## Tl2Hg3Te4 in C2/c
r2SCAN+rVV10 results
D_calc: 8.72 g/cm3
formation energy with respect to competing phases: -18 meV per atom
cohesive energy per atom: 2.12 eV per atom

## Hf3CS3 in P2_1/m, (001) surface
r²SCAN results
surface energy σ: 0.35 J/m²